r2SCAN+SOC run on ZrS (P4/nmm), Li substituting for Zr, 12.5% Li finished: density of states within about 0.4 eV of the Fermi energy = 0.468 states/eV per atom